At the r2SCAN+rVV10 level, HfNi2Te3 (0 0 1) in C2/m, no. 12 (d_slab = 21.3 Å) shows a work function Φ of 4.74 eV.
According to hybrid DFT (HSE06), the (11-20) surface of HfZr2N in R-3m (4.8 Å film) has a work function Φ of 3.23 eV.
At the hybrid DFT (HSE06) level, a (10-10)-cut slab of AuBi (around 12 Å in thickness) shows a work function Φ of 3.99 eV.
At the HISS level, the (100) surface of Nb2Ni in I4/mcm (12.3 Å film) shows a work function Φ of 3.55 eV.
At the DFT-PBEsol level, Y2Ni6B (1 1 1) in Fm-3m, no. 225 (d_slab = 17.8 Å) shows a work function Φ of 3.91 eV.
At the hybrid DFT (HSE06) level, InGa4Al (1 0 0) in C2/m, no. 12 (d_slab = 10.2 Å) shows a work function Φ of 4.13 eV.
At the DFT (r2SCAN) level, Y2AsSb (11-20) in P6_3/mmc, no. 194 (d_slab = 10.4 Å) shows a work function Φ of 3.94 eV.
According to DFT-PBEsol, BaMnFeAs2 (1 0 0) in I-4m2, no. 119 (d_slab = 7.9 Å) (remark: doubtful) has a work function Φ of 3.45 eV.
According to v2-sregTM, MgScCuZn (1 1 0) in F-43m, no. 216 (d_slab = 9.0 Å) has a work function Φ of 3.83 eV.
According to mTASK, a (001)-cut slab of WAl (slab thickness ca. 12 Å, Miller indices {100} in the underlying cubic lattice, Cu substitution at the outermost Al positions) has a work function Φ of 4.33 eV.
At the HISS level, a (11-20)-cut slab of CaLa2Ir (thickness ≈ 8 Å, indices referred to the ordered cell, Sr substituted for the outermost Ca) shows a work function Φ of 2.79 eV.
At the DFT-PBEsol level, NaCl-type SnSe (1 1 0) (d_slab = 10.5 Å) shows a work function Φ of 4.20 eV. In experiments on SnSe (Pnma), the work function is 3.9 eV.